iron platinum [I4_1/amd]
functional: r2SCAN meta-GGA
real part of the dielectric function at 633 nm: 0.24
ε2 at 633 nm: 23

Sr3Zn3Al8 [Immm]
functional: r2SCAN meta-GGA
R(450 nm): 64 %
R(550 nm): 63 %
R(633 nm): 63 %
R(650 nm): 63 %

KWF6 [P-1]
functional: r2SCAN+U
on-site magnetic moment m_W: 0.44 μB

Rb2PuO2Cl4 [C2/m]
functional: r2SCAN+U
mean Rb Bader volume: 28.6 Å³
mean Pu Bader volume: 15.8 Å³
mean O Bader volume: 18.9 Å³
mean Cl Bader volume: 33.6 Å³

LiCe2HO3 [Immm]
functional: r2SCAN meta-GGA
ΔEf: -2.74 eV/atom

Mg3AgAu6 [P2_1/m]
functional: r2SCAN meta-GGA
cell volume per atom: 17.4 Å^3/atom

Li2Co3O6 [Cc]
functional: r2SCAN+U shifted to the HSE06 gap
refractive index extrapolated to infinite wavelength: 2.41
ε∞: 5.83
refractive index at 589 nm: 2.62
birefringence Δn at long wavelengths: 0.351
birefringence (λ = 589 nm): 0.444
energy at which direct absorption first reaches 1 per micrometre: 2.71 eV

ScFe2BP [I4mm]
functional: r2SCAN meta-GGA
average spin moment per Fe atom including induced moments: 2.37 μB

EuY2Se4 [Pnma]
functional: r2SCAN+rVV10
C44: 37.6 GPa
C55: 21.0 GPa
C66: 28.3 GPa

Ca3La3Si4 [Amm2]
functional: r2SCAN meta-GGA
mean Ca Bader volume: 16.2 Å³
mean La Bader volume: 27.6 Å³
mean Si Bader volume: 33.6 Å³

Rb2AgInAs2 [Ibam]
functional: r2SCAN+rVV10
mean Rb Bader volume: 29.3 Å³
mean Ag Bader volume: 22.0 Å³
mean In Bader volume: 20.4 Å³
mean As Bader volume: 35.0 Å³

Nb2Fe [I4/mcm]
functional: r2SCAN meta-GGA
cell volume per atom: 15.9 Å^3/atom